Computed values

## SiC (Imm2), -1.6% equibiaxial strain in (100)
LC-ωPBE results
calculated bandgap: 6.42 eV
measured: unstrained SiC (hexagonal, P63mc): band gap 2.86 eV (single crystal, 300 K, indirect, optical absorption)

## K$_{2}$HfWO$_{6}$ (Fm$\bar{3}$m)
HSE06 hybrid DFT results
min. optical phonon freq. at Γ (imag. as negative): 108.6 cm^-1

## Rb$_{4}$SnGe$_{3}$Sb$_{2}$Bi$_{2}$ (Cm)
HISS results
cell volume per atom: 36.0 Å³/atom

## ZrMn$_{2}$O$_{6}$ (P$\bar{3}$1m), at a pressure of 5 GPa
HSE06 hybrid DFT results
remark: not the ground state
calculated bandgap: 3.64 eV